BaCaGa4 (Pmmm, No. 47) was studied in PBE, where its density of states within about 0.2 eV of the Fermi level equals 0.488 states/eV per atom. Experimentally, PbNb0.5Fe0.5O3 (alloy, rhombohedral perovskite, R3m) has a density of 8.47 g/cm³ (ceramic, 298 K, X-ray density, X-ray diffraction). Within PBEsol, FeNbO6Pb2 (Pmm2, No. 25) (magnetic moments reversed on every other (100) plane) is found to have a density of 8.296 g/cm³ and a mean distance to the nearest neighbour of 1.995 Å.